{"formula": "ReH₆Cl₁₂", "sg": "P1̄, no. 2", "xc": "r2SCAN+rVV10", "sizes of spin moments (with spin-orbit coupling, Re) [μB]": 0.57, "net spin moment (with spin-orbit coupling) [μB per formula unit]": 0.95}
{"formula": "Bi₂Eu₂Ca₂O", "sg": "I4/mmm, no. 139", "xc": "r2SCAN+rVV10", "sizes of spin moments (with spin-orbit coupling, Eu) [μB]": 6.60}
{"formula": "Mn2RuSn", "sg": "I-4m2", "xc": "r2SCAN meta-GGA", "sizes of spin moments (with spin-orbit coupling, Mn) [μB]": 3.79}
{"formula": "PtCaBa₂O₆", "sg": "Fm3̄m, no. 225", "xc": "r2SCAN meta-GGA", "sizes of spin moments (with spin-orbit coupling, Pt) [μB]": 0.50, "sizes of spin moments (with spin-orbit coupling, O) [μB]": 0.14, "net spin moment (with spin-orbit coupling) [μB per formula unit]": 1.63}
{"formula": "NiTe", "sg": "P4/nmm, no. 129", "xc": "r2SCAN+rVV10", "sizes of spin moments (with spin-orbit coupling, Ni) [μB]": 0.42}
{"formula": "UBi₂Rb₂S₆", "sg": "C2/m, no. 12", "xc": "r2SCAN+rVV10", "sizes of spin moments (with spin-orbit coupling, U) [μB]": 1.77}
{"formula": "NpLiKBr₅", "sg": "C2/c, no. 15", "xc": "r2SCAN+U", "sizes of spin moments (with spin-orbit coupling, Np) [μB]": 3.65, "net spin moment (with spin-orbit coupling) [μB per formula unit]": 3.88}
{"formula": "CmCl₃", "sg": "P6₃/m, no. 176", "xc": "r2SCAN meta-GGA", "sizes of spin moments (with spin-orbit coupling, Cm) [μB]": 6.61}
{"formula": "K4Ac3PuO8", "sg": "R-3m", "xc": "r2SCAN+U", "sizes of spin moments (with spin-orbit coupling, Pu) [μB]": 4.31, "net spin moment (with spin-orbit coupling) [μB per formula unit]": 4.86}
{"formula": "Ir₂RhY₃", "sg": "P4/mmm, no. 123", "xc": "r2SCAN meta-GGA", "sizes of spin moments (with spin-orbit coupling, Ir) [μB]": 0.27, "net spin moment (with spin-orbit coupling) [μB per formula unit]": 0.35}
{"formula": "PuPdNiO₆", "sg": "P3̄1c, no. 163", "xc": "r2SCAN+U", "sizes of spin moments (with spin-orbit coupling, Ni) [μB]": 1.68, "sizes of spin moments (with spin-orbit coupling, Pu) [μB]": 1.94, "net spin moment (with spin-orbit coupling) [μB per formula unit]": 3.83}
{"formula": "AuMnAsO", "sg": "P4/nmm, no. 129", "xc": "r2SCAN meta-GGA", "sizes of spin moments (with spin-orbit coupling, Mn) [μB]": 3.71, "sizes of spin moments (with spin-orbit coupling, As) [μB]": 0.14}
{"formula": "OsMnPbO₆", "sg": "P3̄1c, no. 163", "xc": "r2SCAN+U", "sizes of spin moments (with spin-orbit coupling, Mn) [μB]": 2.59, "sizes of spin moments (with spin-orbit coupling, Os) [μB]": 0.77}
{"formula": "NiSbO₄", "sg": "Imma, no. 74", "xc": "r2SCAN+U", "sizes of spin moments (with spin-orbit coupling, Ni) [μB]": 0.99, "net spin moment (with spin-orbit coupling) [μB per formula unit]": 1.00}
{"formula": "Fe₂Sr₃TeO₉", "sg": "P3̄m1, no. 164", "xc": "r2SCAN+U", "sizes of spin moments (with spin-orbit coupling, Fe) [μB]": 3.83}
{"formula": "RePaCo₂O₈", "sg": "Cmmm, no. 65", "xc": "r2SCAN+U", "sizes of spin moments (with spin-orbit coupling, Co) [μB]": 2.59}